Simulation summary

PET-OMat-S (machine-learned potential) gives a (110)-oriented surface of Ti5S4 [I4/m] (19.7 Å thick film) a surface energy per unit area of 0.63 J/m².
MACE-MPA-0+D3(BJ) (machine-learned potential) gives a (100)-oriented surface of SnGeO4 [Pmmm] (7.6 Å thick film) a surface energy per unit area of 1.92 J/m².
HSE06 predicts that the (111) surface of Hf6Al2N [Fm-3m] (15.0 Å film) (remark: doubtful: it includes the strain energy of another functional's geometry) has a surface energy per unit area of 1.95 J/m².
HSE06 gives the (100) surface of Ni7Al [I4/mmm] (3.5 Å film) (remark: doubtful: it includes the strain energy of another functional's geometry) a surface energy per unit area of 1.74 J/m².